First-principles data

1. EuCr(PO4)2 (C2/c): r2SCAN+U site-projected magnetic moment of Eu 6.17 Bohr magnetons, site-projected magnetic moment of Cr 2.27 Bohr magnetons
2. Sc3ZrCu4 (P4/mmm): r2SCAN meta-GGA site-projected magnetic moment of Zr 0.38 Bohr magnetons